Computed values

[HSE06 + a hydrogenic model with r²SCAN's band mass] cubic SrTiO3 (Pm-3m), Sb on Ti's site (remark: the host's gap is unsure; this method missed its lab check): charge-state transition level (+/0) referenced to the VBM = 3.33 eV, charge-state transition level (+/0) under the CBM = 0.00 eV
[DD-PBE0 on HSE06 geometries] β-Si₃N₄, B_Si, charge 0, spin 1/2, about Cs symmetry, nucleus: N with 1 B at 1.74 Å and 2 Si at 1.81 Å, with the most spin: isotropic ¹⁴N hfcc = 31.1 MHz, dipolar hyperfine coupling T of ¹⁴N (A∥ = A_iso + 2T) = 36.8 MHz, e²Qq/h (¹⁴N) = 3.39 MHz, Voronoi spin population of the atom = 0.743 electrons